| Compound | Space group | System | Functional | Remark | Result |
|---|---|---|---|---|---|
| InZn2 | I4/mmm | - | HSE | - | computed band gap E_g 0.0 eV |
| Ag2ZnTiTe4 | No. 82 | - | HSE | - | computed direct gap E_g,dir 1.697 eV |
| ZrW2O8 | P-3m1 | - | r²SCAN+rVV10 | doubtful: it relaxed to a cell whose proportions differ from the given one's by over 8% | formation energy from the elements -2.7 eV/atom |
| LiNbO3-type zinc metagermanate | No. 161 | +1% uniaxial strain parallel to [11-20] | r²SCAN | - | avg. transverse strain ε_T -0.287 % |